Computed values

Formula & Space group & Case & Theory & Remark & Result \\
\hline
V₅Rh₆Ni & Immm, #71 & -3% strain applied along the [100] axis & BEEF-vdW & - & D(E) averaged from about 0.4 eV below to about 0.4 eV above EF 1.039 states/eV per atom \\
ZrMoSi₂C₄ & P3m1, #156 & P3m1 chemical order, 10% hetero-pairs & PBEsol & doubtful: the average over energy may be far from the value at the Fermi level itself, and can even change the other way & D(E) averaged from about 0.4 eV below to about 0.4 eV above EF 0.282 states/eV per atom \\
Hf₄ZrSe₈Te₂ & P3m1, #156 & pressure: 8 GPa & rVV10 & - & D(E) averaged from about 0.4 eV below to about 0.4 eV above EF 0.219 states/eV per atom \\
BaV3O8 & C2/m & -1% biaxial strain in the (001) plane & r2SCAN & - & D(E) averaged from about 0.4 eV below to about 0.4 eV above EF 0.142 states/eV per atom; spin polarisation near the Fermi level 97.71 %; largest atomic spin magnetic moment 0.895 μB; E(ε) − E(0) 1.308 meV atom⁻¹; mean in-plane stress σ∥ (positive = tensile) -1.187 GPa \\